Q: What does r²SCAN give for the (001) surface plane of N5V4 [I4/m]?
A: The E_surf is 1.00 J/m².

Q: What does LDA give for the (121) surface plane of Pd4Pt5Sc5Sn4Zn [I-4]?
A: The E_surf is 1.51 J/m².

Task: estimate the r2SCAN+rVV10 result for the (120) surface plane of GaInSb2 [Pmc21].
Answer: E_surf 0.54 J/m²

Q: What does r2SCAN+U+rVV10 give for the (10-1) surface plane of F8SnTi [P21]?
A: The E_surf is 0.22 J/m².

Task: estimate the r²SCAN result for the (114) surface of PbSeO4 [I41/a].
Answer: E_surf 0.42 J/m²

Q: What does r2SCAN+rVV10 give for the (111) surface plane of In2O4W [C2]?
A: The E_surf is 0.24 J/m².

Q: What does r2SCAN+rVV10 give for the (110) surface plane of I8In2Pd [C2/m]?
A: The E_surf is 0.11 J/m².

Q: What does r2SCAN+rVV10 give for the (10-10) surface plane of AsK7STe [P63mc]?
A: The E_surf is 0.24 J/m².

Q: What does r2SCAN+rVV10 give for the (010) surface plane of Na3O4Sb [P2/c]?
A: The E_surf is 0.83 J/m².

Q: What does r²SCAN give for the (001) surface plane of CuNb2Ni5 [P4/mmm] (no spin)?
A: The E_surf is 2.57 J/m².

Q: What does r²SCAN give for the (110) surface of Co3SbTe2 [Cmcm]?
A: The E_surf is 0.78 J/m².

Q: What does r²SCAN give for the (110) surface plane of AsMg3O16S3Y [P-4m2]?
A: The E_surf is 0.59 J/m².

Q: What does r²SCAN give for the (100) surface plane of Al3Ge2Pt6Si [P21]?
A: The E_surf is 0.71 J/m².

Q: What does r²SCAN give for the (100) surface plane of MgMo6Se8 [P-1]?
A: The E_surf is 0.27 J/m².

Q: What does r²SCAN give for the (011) surface plane of HOY [Pnma]?
A: The E_surf is 0.81 J/m².

Task: estimate the r²SCAN result for the (101) surface plane of O35Pb4Sr11Ti10 [I4].
Answer: E_surf 1.08 J/m²

Task: estimate the r²SCAN result for the (31-1) surface plane of Br4Li2Sr [C2/m].
Answer: E_surf 0.19 J/m²

Task: estimate the r²SCAN result for the (111) surface of NaBiS2 [Fdd2].
Answer: E_surf 0.37 J/m²

Task: estimate the r²SCAN result for the (0001) surface plane of MgO6Sn2W [R3].
Answer: E_surf 0.03 J/m²

Q: What does r2SCAN+U give for the (10-1) surface plane of Ca5O10V2 [P21/c]?
A: The E_surf is 0.70 J/m².

Q: What does r²SCAN give for the (001) surface plane of CaO6Sc4 [Cmcm]?
A: The E_surf is 1.21 J/m².

Q: What does r²SCAN give for the (01-11) surface plane of F2Mg3O12Ta4 [P3]?
A: The E_surf is 1.20 J/m².

Task: estimate the r2SCAN+rVV10 result for the (010) surface plane of S5SeW3 [Cc].
Answer: E_surf 2.12 J/m²

Task: estimate the r²SCAN result for the (111) surface plane of L12 PbPt3.
Answer: E_surf 1.06 J/m²